DFT results

Task: estimate the DFT-r2SCAN result for monoclinic Ag2Au3In2Sn3 [Pm, monoclinic].
Answer: lattice parameter a 5.817 Å, lattice constant b 4.103 Å, unit cell dimension c 9.931 Å, density 10.19 g/cm^3, average nearest-neighbor distance 2.858 Å and angle β between the conventional lattice vectors a and c 106.9 °

Q: What does DFT-r2SCAN give for trigonal NiBr2 (nickel dibromide) [P-3m1, trigonal] (input structure in space group C2/m)?
A: The maximum spin magnetic moment on a single atom is 1.503 μB.
As measured, NiBr2 (CdCl2 type, R-3m) has an ordered moment of 2 μB (for Ni).

Task: estimate the DFT-PBE result for rhombohedral Al2NP [R3m, rhombohedral] (ε_[0001] = -1.5%, uniaxial).
Answer: strain-induced change in total energy 2.720 meV atom⁻¹ and uniaxial stress σ (positive in tension) -3.738 GPa

Q: What does DFT-PBEsol give for L12 Al3Lu (at the lattice parameters of LuGa3)?
A: The near-Fermi-level density of states (DOS, window half-width ≈ 0.2 eV) is 0.321 states/eV per atom, the G_VRH is 71.55 GPa, the Hill-averaged Young's modulus is 169.1 GPa, the elastic stiffness constant C11 is 178.8 GPa, the elastic stiffness constant C12 is 43.34 GPa and the elastic stiffness constant C44 is 74.21 GPa.

Task: estimate the MACE-MPA-0 (machine-learned potential) result for orthorhombic ordered InP0.25Sb0.75 [Pmm2, orthorhombic].
Answer: V/N 33.4 Å³/atom

Q: What does SevenNet-l3i5 (machine-learned potential) give for hexagonal AsBaLi [P-6m2, hexagonal] ((0001) plane strained biaxially by -1.2%)?
A: The strain-induced change in total energy is 2.007 meV atom⁻¹ and the ⟨σ_∥⟩ (tension positive) is -0.989 GPa.

Task: estimate the PBE0@PBE result for rhombohedral BiSbSeTe2 [R3m, rhombohedral].
Answer: calculated electronic band gap 0.24 eV

Task: estimate the MACE-MPA-0 (machine-learned potential) result for tetragonal Ru2Si2SrTi [P4mm, tetragonal].
Answer: incompressibility 70 GPa